Crystal & Space group & Case & Theory & Remark & Result & observed \\
\hline
1T-TiS2 & P-3m1, trigonal & substitutional barium impurity at the titanium site (BaTi), x_Ba = 25% & HISS & - & calculated largest spacing between adjacent energy levels near the Fermi level 0.744 eV; calculated electronic gap between occupied and empty levels 0.744 eV & undoped TiS2 (P-3m1): band gap = 0.2 eV (approximate, degenerate semiconductor) \\
(110) Mg4Pt5Al surface & P4/mmm, tetragonal & slab thickness = 8.3 Å & DFT (LDA) & doubtful: it includes the strain energy of another functional's geometry & surface energy per unit area 1.86 J/m² & - \\
HfV2P & Cmcm & neutral P vacancy, 24-atom cell & DFT-r2SCAN & - & N(E) within ~0.4 eV of EF 0.669 states/eV per atom & - \\
(001) KZrF5 surface & Immm, orthorhombic & slab thickness = 9.1 Å & DFT-HSE06 & - & electron affinity χ 2.76 eV & - \\
Zr2Sn3Se10 & C2/m, monoclinic & neutral hydrogen in an interstitial position (H(i)), 30-atom supercell, referenced to the pure elements & revTPSS & doubtful: it includes the strain energy of another functional's geometry & defect formation energy 0.69 eV & - \\
Hf3P & Cmcm, orthorhombic & - & PET-MAD-S 1.6 (machine-learned potential) & - & V/N 19.1 Å³ per atom & - \\
Si & - & substitutional cadmium (CdSi), 1 out of 54 & DFT (LDA) & doubtful & net magnetic moment of the simulation cell (spin only) 0.000 μB & - \\
ordered Cd0.25Zn0.75S & R3m, rhombohedral & neutral sulfur-site vacancy (VS) (site 1 of 4), 32-atom supercell, referenced to the pure elements & vdW-DF3-opt2 & doubtful: it includes the strain energy of another functional's geometry & defect formation energy 3.74 eV & - \\